Simulation summary

Calculations on polar orthorhombic (Pca21) ZrO2 with Gd on 6.25% of the cation sites and compensating vacancies on 1.56% of the O sites ((001) film, 0% biaxial strain, Zr30Gd2O63 SQS cell, homogeneous polarization switching via Pbcm with O crossing the cation planes) with DFT-LDA (remark: not checked against measurements) yield a switching barrier of 148.0 meV per formula unit, an energy of the reversed state relative to the start, with the dopants left in place of 14.7 meV per formula unit and a spontaneous polarization (half the charge switched along c) of 68.4 μC/cm².

With r2SCAN+rVV10, we obtain for cation-codoped polar orthorhombic HfO2 containing Sc (3.12% of cation sites) and Nb (3.12% of cation sites) (cell relaxed to zero stress, single Hf30ScNbO64 SQS, all units switched together via the tetragonal structure) (remark: not checked against measurements) a switching barrier of 80.2 meV per formula unit, an energy of the reversed state relative to the start, with the dopants left in place of -0.3 meV per formula unit and a spontaneous polarization (half the charge switched along c) of 54.0 μC/cm².

With DFT-LDA, we obtain for polar orthorhombic (Pca21) ZrO2 with Al on 6.25% of the cation sites and compensating vacancies on 1.56% of the O sites ((001) film, -3% biaxial strain, Zr30Al2O63 SQS cell, homogeneous polarization switching via Pbcm with O crossing the cation planes) (remark: not checked against measurements) a switching barrier of 99.5 meV per formula unit, an energy of the reversed state relative to the start, with the dopants left in place of 20.8 meV per formula unit and a spontaneous polarization (half the charge switched along c) of 67.6 μC/cm².

Calculations on polar orthorhombic (Pca21) Hf0.5Zr0.5O2 with Ce on 6.25% of the cation sites ((111) film at -3% biaxial strain, one quasi-random Hf15Zr15Ce2O64 cell, uniform polarization reversal through the tetragonal structure) with HSE06 on r2SCAN+rVV10 geometries (remark: not checked against measurements) yield a switching barrier of 28.8 meV per formula unit.